First-principles data

C₃H₈CaNO₇P (space group P2₁); r2SCAN+rVV10; mean atoms-in-molecules (AIM) charge on Ca 1.66 e; mean atoms-in-molecules (AIM) charge on C 0.85 e; mean atoms-in-molecules (AIM) charge on P 3.85 e; mean atoms-in-molecules (AIM) charge on O -1.42 e; mean atoms-in-molecules (AIM) charge on N -1.16 e; mean atoms-in-molecules (AIM) charge on H 0.38 e
In₂Ag (space group Cmmm); r²SCAN; mean atoms-in-molecules (AIM) charge on Ag -0.30 e; mean atoms-in-molecules (AIM) charge on In 0.15 e
NbFr₂Br₅Cl (space group I4mm); r2SCAN+rVV10; mean atoms-in-molecules (AIM) charge on Fr 0.87 e; mean atoms-in-molecules (AIM) charge on Nb 2.02 e; mean atoms-in-molecules (AIM) charge on Br -0.62 e; mean atoms-in-molecules (AIM) charge on Cl -0.63 e
potassium chromium(III) sulfate (space group P3̄); r2SCAN+U; mean atoms-in-molecules (AIM) charge on K 0.91 e; mean atoms-in-molecules (AIM) charge on Cr 2.01 e; mean atoms-in-molecules (AIM) charge on S 4.10 e; mean atoms-in-molecules (AIM) charge on O -1.39 e
Ca3Pd5Ga6 (space group Pmmn); r²SCAN; mean atoms-in-molecules (AIM) charge on Ca 1.39 e; mean atoms-in-molecules (AIM) charge on Pd -0.97 e; mean atoms-in-molecules (AIM) charge on Ga 0.11 e
Pt2AlSi (space group P21/m); r²SCAN; mean atoms-in-molecules (AIM) charge on Pt -1.62 e; mean atoms-in-molecules (AIM) charge on Al 2.02 e; mean atoms-in-molecules (AIM) charge on Si 1.23 e
CoYbH₃ (space group Pm3̄m); r²SCAN; mean atoms-in-molecules (AIM) charge on Yb 1.45 e; mean atoms-in-molecules (AIM) charge on Co 0.17 e; mean atoms-in-molecules (AIM) charge on H -0.54 e
YCuZnAs2 (space group P3m1); r²SCAN; mean atoms-in-molecules (AIM) charge on Y 1.80 e; mean atoms-in-molecules (AIM) charge on Cu 0.18 e; mean atoms-in-molecules (AIM) charge on Zn 0.59 e; mean atoms-in-molecules (AIM) charge on As -1.29 e
Ag4GaAl (space group P-1); r²SCAN; mean atoms-in-molecules (AIM) charge on Ag -0.26 e; mean atoms-in-molecules (AIM) charge on Ga 0.09 e; mean atoms-in-molecules (AIM) charge on Al 0.96 e
gamma-ammonium bromide (space group P4/nmm); r2SCAN+rVV10; mean atoms-in-molecules (AIM) charge on N -1.17 e; mean atoms-in-molecules (AIM) charge on H 0.48 e; mean atoms-in-molecules (AIM) charge on Br -0.75 e
ScMgZn2 (space group Fm-3m); r²SCAN; mean atoms-in-molecules (AIM) charge on Sc 1.40 e; mean atoms-in-molecules (AIM) charge on Mg 1.54 e; mean atoms-in-molecules (AIM) charge on Zn -1.47 e
C₂₁H₁₅BrN₂S (space group P1̄); r2SCAN+rVV10; mean atoms-in-molecules (AIM) charge on C 0.06 e; mean atoms-in-molecules (AIM) charge on H 0.07 e; mean atoms-in-molecules (AIM) charge on N -1.28 e; mean atoms-in-molecules (AIM) charge on S 0.27 e; mean atoms-in-molecules (AIM) charge on Br 0.00 e